DFT results

tetragonal Bi1 Cd1 S4 Si1 in P4/nnc, No. 126 by DFT-r2SCAN → mass per unit volume 4.27 g cm⁻³, energy relative to competing phases 51 meV/atom, cohesive energy 3.45 eV per atom
orthorhombic B4 Be1 Cr3 Si1 in Imm2, No. 44 by DFT-PBEsol → mass per unit volume 5.31 g cm⁻³, energy relative to competing phases -17 meV/atom, N(EF) 0.38 per eV per atom
cubic Ge4 N7 Nb1 in F-43m, No. 216 by DFT-r2SCAN → mass per unit volume 5.18 g cm⁻³, energy relative to competing phases 189 meV/atom, cohesive energy 4.80 eV per atom
orthorhombic C1 Si1 W3 in Cmcm, No. 63 by DFT-r2SCAN → mass per unit volume 15.11 g cm⁻³, energy relative to competing phases 209 meV/atom, cohesive energy 7.19 eV per atom, N(EF) 0.57 per eV per atom
cubic N32 Sc31 in Pm-3m, No. 221 by DFT-r2SCAN → mass per unit volume 4.21 g cm⁻³, energy relative to competing phases 89 meV/atom, cohesive energy 6.47 eV per atom, N(EF) 0.11 per eV per atom
Ba2SiSb4 in C2/m by DFT-r2SCAN → mass per unit volume 5.33 g cm⁻³, energy relative to competing phases 77 meV/atom, cohesive energy 3.39 eV per atom
Ir3Ga3P4 in Im-3m by DFT-r2SCAN → mass per unit volume 9.93 g cm⁻³, energy relative to competing phases 254 meV/atom, cohesive energy 4.76 eV per atom, N(EF) 0.17 per eV per atom
BeMoN2 in R3m by r2SCAN+rVV10 → mass per unit volume 6.31 g cm⁻³, cohesive energy 5.84 eV per atom
cubic Ga1 H1 Li3 in Pm-3m, No. 221 by DFT-r2SCAN → mass per unit volume 2.41 g cm⁻³, energy relative to competing phases 143 meV/atom, cohesive energy 2.22 eV per atom, N(EF) 0.25 per eV per atom
MgSb2Te4 in R-3m by vdW-DF-cx → mass per unit volume 6.05 g cm⁻³, energy relative to competing phases 7 meV/atom
rhombohedral Ba1 La2 O8 Si2 in R-3, No. 148 by DFT-r2SCAN → mass per unit volume 5.68 g cm⁻³, cohesive energy 6.65 eV per atom
hexagonal Bi1 In1 Sn1 in P6_3/mmc, No. 194 by r2SCAN+rVV10 → mass per unit volume 8.53 g cm⁻³, cohesive energy 2.81 eV per atom, N(EF) 0.437 per eV per atom
RbB2PO6 in Pna21, no spin by DFT-r2SCAN → mass per unit volume 2.92 g cm⁻³, cohesive energy 5.88 eV per atom
tetragonal Cd5 Li6 Sb4 Sn1 in I-4, No. 82 by r2SCAN+rVV10 → mass per unit volume 5.41 g cm⁻³, energy relative to competing phases 13 meV/atom, cohesive energy 2.37 eV per atom
hexagonal Be1 C1 Hf1 in P6_3/mmc, No. 194 by DFT-r2SCAN → mass per unit volume 11.04 g cm⁻³, energy relative to competing phases 159 meV/atom, cohesive energy 6.52 eV per atom, N(EF) 0.10 per eV per atom
SrIr2As2 in I4/mmm by DFT-r2SCAN → mass per unit volume 10.23 g cm⁻³, energy relative to competing phases 29 meV/atom, cohesive energy 5.05 eV per atom, N(EF) 0.41 per eV per atom
Sr2SiO4 in P21/c by DFT-r2SCAN → mass per unit volume 4.54 g cm⁻³, energy relative to competing phases -57 meV/atom, cohesive energy 6.08 eV per atom; vs expt.: Sr2SiO4 (phase not stated): density = 4.5 g/cm³
orthorhombic In4 Se1 Te2 in Pnnm, No. 58 by r2SCAN+rVV10 → mass per unit volume 6.13 g cm⁻³, cohesive energy 3.04 eV per atom
orthorhombic Al1 Ga2 O4 in Imma, No. 74 by DFT-r2SCAN → mass per unit volume 5.31 g cm⁻³, energy relative to competing phases 244 meV/atom, cohesive energy 5.14 eV per atom, N(EF) 0.16 per eV per atom
trigonal SrC3H in P-3m1, No. 164 by DFT-r2SCAN → mass per unit volume 3.20 g cm⁻³, energy relative to competing phases -13 meV/atom, cohesive energy 5.67 eV per atom, N(EF) 0.12 per eV per atom
tetragonal Ca1 N2 in I4/mmm, No. 139 by DFT-r2SCAN → mass per unit volume 2.92 g cm⁻³, energy relative to competing phases -71 meV/atom, cohesive energy 4.53 eV per atom, N(EF) 0.09 per eV per atom
wurtzite BeSe by r2SCAN+rVV10 → mass per unit volume 4.28 g cm⁻³, cohesive energy 4.23 eV per atom; vs expt.: BeSe (F-43m): cohesive energy = 725 kJ/mol (heats of formation); BeSe (sphalerite, F-43m): density = 4.315 g/cm³
Al2WO6 in P42/mnm by DFT-r2SCAN → mass per unit volume 6.40 g cm⁻³, energy relative to competing phases 13 meV/atom, cohesive energy 6.43 eV per atom
CoNiGa2 in Fm-3m by r2SCAN+rVV10 → mass per unit volume 9.03 g cm⁻³, energy relative to competing phases 25 meV/atom, cohesive energy 4.29 eV per atom, N(EF) 0.23 per eV per atom